{"formula": "polar orthorhombic HfO2", "sg": "Pca2_1", "case": "complex formed by Y on the Hf site and an O vacancy defect, charge +2, spin 1/2, on the O site with 3 Hf at a mean 2.10 Å, about C1 symmetry, nucleus: Hf with 7 O at 2.08 to 2.23 Å, 2.11 Å from the atom with the most spin", "xc": "HSE06", "remark": "the electron may be partly the host's own; the isotropic part lacks core polarization", "isotropic hyperfine coupling constant of ¹⁷⁷Hf [MHz]": -16.3, "¹⁷⁷Hf anisotropic hyperfine parameter b (A∥ = a + 2b) [MHz]": -0.46}